Simulation summary

When a (11-20)-oriented LaYO3 surface (P3m1, trigonal) (5.7 Å film) is calculated with HSE06@PBE, the CBM depth below vacuum is 1.14 eV.

We ran rev-vdW-DF2 on an isolated sheet of FeBr3 (R-3, rhombohedral) (2 layers) and found that its max. atomic spin moment m_s is 3.729 μ_B.